At the HSE06 on r2SCAN geometries level, an O atom (bonded to 2 In and 2 Ga at 1.88 to 2.63 Å) in amorphous InGaZnO4 (defect-free, quenched sample 7) (remark: such values missed their lab check; a learned potential made the glass) shows an electric quadrupole coupling constant C_Q of the O-17 nucleus of -3.05 MHz.